Computed values

HSE06 hybrid DFT gives a near-interface Ge vacancy in Al2O3/Ge(001) (0.6 Å into the Ge from interface 1, the upper (001) face of Ge against Al2O3, at a site bonded to 2 Ge + 2 O) (remark: one site in one model; the carrier is trapped on other atoms nearby; its rebonding leaves an atom further out short of a bond; this method missed its lab check) an isotropic HFCC (73Ge) of the atom with the largest spin population, charge state -1 of -8.8 MHz.
HSE06 hybrid DFT gives Au on Si's site with added H near the interface of SiO2 on Si0.75Ge0.25(001) strained to Si (3.6 Å into the Si0.75Ge0.25 from interface 1) (remark: one site in one model; this method missed its lab check) an isotropic HFCC (73Ge) of the atom with the largest spin population, charge state -1 of -58.2 MHz.
HSE06 hybrid DFT gives oxygen vacancy near the HfO2/Ge(001) interface (0.4 Å into the amorphous HfO2 from interface 1, the upper (001) face of Ge against HfO2, at a site bonded to 2 Ge + 1 Hf) (remark: one site in one model; this method missed its lab check) an isotropic HFCC (73Ge) of the atom with the largest spin population, charge state -1 of -295.8 MHz.